DFT results

Formula; Symmetry; Case; Method; Result; measured
hexagonal La₂O₃; -; -; DFT (PBE); "lattice constant a 3.938 Å; lattice constant c 6.182 Å; density 6.517 g/cm³; mean distance to the nearest neighbour 2.443 Å; shortest distance from La to its first shell of neighbours 2.368 Å; longest distance from La to its first shell of neighbours 2.740 Å"; a = 3.937, c = 6.13 Å (hexagonal), density = 6.565 g/cm³ (hexagonal)
SnGe₄SeTe₄; R3m, rhombohedral; uniaxial strain ∥ [0001]: -0.75%; DFT (PBEsol); "lattice constant a 4.178 Å; lattice constant c 51.99 Å; density 6.331 g/cm³; mean distance to the nearest neighbour 2.840 Å; shortest distance from Te to its first shell of neighbours 2.839 Å; longest distance from Te to its first shell of neighbours 3.106 Å"; -
Li2CSe3; C2/m; -; r2SCAN meta-GGA; theoretical band gap 0.46 eV; -
GeSi₃O₈; P2/m, monoclinic; uniaxial strain ∥ [100]: +2%; DFT (PBEsol); "longest distance from Si to its first shell of neighbours 1.829 Å; mean transverse strain -0.572 %"; -
Al₂B₂N₃P; P6̄m2, hexagonal; -; rev-vdW-DF2; formation energy 0.88 eV per atom; -
GdIr₄Ge₁₂; Im3̄, cubic; -; PBE+U; volume 19.3 Å³ per atom; -
Mg₂ZnO₃; P3̄m1, trigonal; -; revPBE+D3(BJ); volume 9.5 Å³ per atom; -
K2ClBr; P4/mmm; -; SevenNet-0+D3(BJ) (machine-learned potential); energy relative to the C2/m order 5.544 meV/atom; -